| Crystal | Space group | Method | Result | observed |
|---|---|---|---|---|
| CsAs2Te4 | No. 1 | r²SCAN | ρ 4.70 g/cm^3; decomposition energy (negative if stable) 43 meV per atom; E_coh 2.51 eV/atom | - |
| ordered Hg0.25Cd0.75 | No. 194 | r2SCAN+rVV10 | ρ 10.33 g/cm^3; decomposition energy (negative if stable) 4 meV per atom; E_coh 1.19 eV/atom; Fermi-level density of states 0.28 per eV per atom | - |
| OsGa3 | P42/mnm | r2SCAN+rVV10 | ρ 9.38 g/cm^3; decomposition energy (negative if stable) -113 meV per atom; E_coh 4.70 eV/atom | - |
| BiAlTeCl4 | No. 82 | r2SCAN+rVV10 | ρ 3.93 g/cm^3; decomposition energy (negative if stable) 9 meV per atom; E_coh 3.34 eV/atom | - |
| CaTiO3 | No. 161 | r²SCAN | ρ 3.98 g/cm^3; decomposition energy (negative if stable) 10 meV per atom; E_coh 6.50 eV/atom | CaTiO3 (orthorhombic phase II, Pnma): density = 4.1 g/cm³ (298 K) |
| ZnVO3 | No. 15 | r2SCAN+U | ρ 5.06 g/cm^3; decomposition energy (negative if stable) 29 meV per atom | - |
| RhPd2 | No. 139 | GGA-PBEsol | ρ 12.28 g/cm^3; decomposition energy (negative if stable) 78 meV per atom; Fermi-level density of states 2.01 per eV per atom | - |
| SrZnOSe | P63mc | r2SCAN+rVV10 | ρ 5.06 g/cm^3; decomposition energy (negative if stable) 3 meV per atom; E_coh 4.32 eV/atom | - |
| TlCu2TaS4 | No. 40 | r²SCAN | ρ 5.65 g/cm^3; decomposition energy (negative if stable) 0 meV per atom; E_coh 4.47 eV/atom | - |
| InSbTe3 | No. 160 | vdW-DF-cx | ρ 6.64 g/cm^3; decomposition energy (negative if stable) 4 meV per atom; Fermi-level density of states 0.15 per eV per atom | - |
| Sc6Sb5Te | C2/m | r²SCAN | ρ 5.48 g/cm^3; decomposition energy (negative if stable) -3 meV per atom; E_coh 4.44 eV/atom; Fermi-level density of states 0.23 per eV per atom | - |
| Lu8Bi7TeO32 | No. 5 | HSE | ρ 9.66 g/cm^3; decomposition energy (negative if stable) 67 meV per atom | - |